Crystal  Method  Remark  Broken-symmetry singlet–triplet energy difference, E(BS singlet) − E(triplet) [kJ mol⁻¹]
gaseous [MoBr5]2  ωB97M(2)//PBE0-D3(BJ)  a ground state's spin is unsure  0.3